Computed values

When a Si atom (in SiH2; bonded to 2 H, and to 2 O of the surface) of reacted SiH2Cl2 (split into SiH2 (on O) and 2 × Cl (with no bond to the surface)) on hydroxylated MgO(111), with 13.1 bridging OH per nm² (coverage 1.09 per nm²) is calculated with r2SCAN+rVV10 (remark: other products may be lower), the shortest bond length Si-H is 1.46 Å, the longest bond length Si-H is 1.47 Å, the bond length Si-O (to the surface) is 1.69 Å and the height above the adsorbate-free surface's top heavy atom is 1.5 Å.

We ran r2SCAN+rVV10 on a Si atom (bonded to 2 H and 2 Cl, and to O of the surface) of intact adsorbed SiH2Cl2 on bare monoclinic ZrO2(-111) (coverage 0.75 per nm²) (remark: at best metastable, as a reacted form is lower) and found that its shortest bond length Si-H is 1.47 Å, its longest bond length Si-H is 1.65 Å, its shortest bond length Si-Cl is 2.18 Å, its longest bond length Si-Cl is 2.20 Å, its bond length Si-O (to the surface) is 1.64 Å and its height above the adsorbate-free surface's top heavy atom is 1.5 Å.

We ran r2SCAN+rVV10 on a Si atom (in SiH3; bonded to 3 H, and to 3 Ni of the surface) of the adsorbed product of the step SiH4 → SiH3* + H* on pristine Ni(111) (areal coverage of 1.20 per square nanometer) (remark: the product may have lower forms) and found that its shortest bond length Si-H is 1.48 Å, its longest bond length Si-H is 1.71 Å, its shortest bond length Si-Ni (to the surface) is 2.18 Å, its longest bond length Si-Ni (to the surface) is 2.21 Å and its height above the adsorbate-free surface's top heavy atom is 1.7 Å.

When a Si atom (in H6NSi3; bonded to 2 H and N, and to 3 Pd of the surface; one of 3 alike) of reacted trisilylamine (split into H6NSi3 (on Pd) and 3 × H (on Pd)) on pristine Pd(111) (areal coverage of 0.95 per square nanometer) is calculated with r2SCAN+rVV10 (remark: other products may be lower), the shortest bond length Si-H is 1.49 Å, the longest bond length Si-H is 1.66 Å, the bond length Si-N is 1.80 Å, the shortest bond length Si-Pd (to the surface) is 2.30 Å, the longest bond length Si-Pd (to the surface) is 2.66 Å and the height above the adsorbate-free surface's top heavy atom is 1.9 Å.